Simulation summary

TlBiTe2(10-14)/HgCdTe2(100) [zincblende (110)], coincidence cell 3
functional: r²SCAN+rVV10
work of separation: 0.442 J/m²
shortest distance across: 2.88 Å
interface dipole: -0.297 eV